Simulation summary

Task: estimate the r²SCAN result for NaAmTiO4 (P21/m).
Answer: net spin moment with SOC 5.84 μB per formula unit